DFT results

Compound; Space group; Functional; Remark; Result
Au6GaSr; #166; r²SCAN; metallic, and in good metals electrons carry most of the heat; "bulk over shear modulus 6.55; longitudinal sound speed 2.95 km/s; transverse sound speed 1.05 km/s; mean sound speed 1.19 km/s; Debye temperature 127 K; minimum lattice thermal conductivity 0.36 W/(m K)"
Co2PdTe6; P-31m; HSE; -; calculated band gap with spin-orbit coupling 0.00 eV
AuIr2La6Rh; #146; r²SCAN; -; volume 31.5 Å³ per atom
Au5Zn3; #65; r²SCAN; -; "electrons per atom (filled shells, Au 5d) 9.8; band centre from the Fermi level (filled shells, Au 5d) -4.94 eV; electrons per atom (filled shells, Zn 3d) 10; band centre from the Fermi level (filled shells, Zn 3d) -7.86 eV"
K2Pu2Cl7; Cmmm; r²SCAN+U; -; volume 31.3 Å³ per atom
BiSc5Zn2; #140; r²SCAN; -; "interband ε2 (3 eV) 10; interband ε2 (5 eV) 7.0"
AuGa3Y2; #156; r²SCAN; -; "elastic constant (C11) 168 GPa; elastic constant (C12) 70.5 GPa; elastic constant (C13) 52.2 GPa; elastic constant (C33) 111 GPa; elastic constant (C44) 67.8 GPa; elastic constant (C14) -3.6 GPa"
B2F8Sr; #164; r²SCAN+SOC; -; "valence spin splitting 0.00 meV; valence spin splitting coefficient α 0.00 eV Å; conduction spin splitting 0.00 meV; conduction spin splitting coefficient α 0.00 eV Å"